Calculated properties

SrSbAsO6 (11-20) surface in P312, film thickness 10.2 Å by HSE06 hybrid DFT -> ionization potential (IP) 8.30 eV
lisiguangite (BiPtCuS3) by PET-OMat-S (machine-learned potential) -> ΔH_f -0.38 eV per atom
Cs4HClBr2 in P2/m, neutral Br_Cl defect, supercell size: 32 atoms, reference: pure elements by r2SCAN+D3(BJ)-ATM -> ΔE_f 0.33 eV
Mg3Cu8Zn in Cm by GGA-PBEsol -> density of states within about 0.4 eV of the Fermi energy 0.371 states/eV per atom